Simulation summary

Q: What does r²SCAN+rVV10 give for HgKSbSe3 [P213, cubic]?
A: The lowest exciton binding energy including phonon screening is 0.1689 eV, the ground-state exciton radius with lattice screening is 6.7 Å, the ħω_ph at 90% of cumulative ionic screening is 28 meV, the fraction of the lowest exciton's binding energy lost to lattice screening is 26 % and the ratio of direct exciton binding energy to highest polar phonon energy is 6.13.

Task: estimate the r2SCAN result for KGe2H [P3m1].
Answer: lowest exciton binding energy including phonon screening 0.0070 eV, ground-state exciton radius with lattice screening 86.4 Å, fraction of the lowest exciton's binding energy lost to lattice screening 38 % and ħω_ph at 90% of cumulative ionic screening 208 meV